Al3PSb2 (No. 156), Si dopant on a P site (site 2 of 2), 1 in every 8 substituted by DFT-r2SCAN -> substitution energy E_sub 1.9 eV
Rh7Ni (No. 225), Zn dopant on a Ni site, 1 in every 4 substituted by DFT-r2SCAN (remark: doubtful) -> substitution energy E_sub -0.8 eV
MgLaSn2 (I-42m), Cd substituting for Mg, 1 in 8 by DFT-r2SCAN -> substitution energy E_sub 0.3 eV
GaAlNSb (No. 9), As dopant on a N site, 1 in every 8 substituted by DFT-PBEsol -> substitution energy E_sub 0.8 eV
TiSi4C5 (No. 44), Ge dopant on a C site (next to 4 Si), 1 in every 25 substituted by MS0 (remark: doubtful: it includes the strain energy of another functional's geometry) -> substitution energy E_sub 3.1 eV
PtAu3 (No. 25), Pd dopant on an Au site (site 1 of 3), 1 in every 24 substituted by DFT-HSE06 -> substitution energy E_sub -0.3 eV
CuInSiTe4 (No. 82), S dopant on a Te site, 1 in every 20 substituted by TM (remark: doubtful: it includes the strain energy of another functional's geometry) -> substitution energy E_sub -0.6 eV
RbCN5O2 (No. 1), Na dopant on a Rb site, 1 in every 4 substituted by DFT-r2SCAN -> substitution energy E_sub 0.7 eV
B1 ZrN, Pt dopant on a Zr site, 1 in every 27 substituted by DFT-r2SCAN (remark: doubtful) -> substitution energy E_sub 5.3 eV
BiSbAs2 (No. 6), Ge dopant on an As site (next to 2 Bi and 4 Sb), 1 in every 16 substituted by PET-OMAD-S (machine-learned potential) -> substitution energy E_sub 0.3 eV
Sr4PbS5 (No. 139), O dopant on a S site (next to 6 Sr), 1 in every 25 substituted by r²SCAN+rVV10 -> substitution energy E_sub 0.0 eV
Au4AgCu2 (No. 55), Li dopant on an Au site (12-fold site), 1 in every 16 substituted by r²SCAN+D3(BJ)-ATM -> substitution energy E_sub -1.0 eV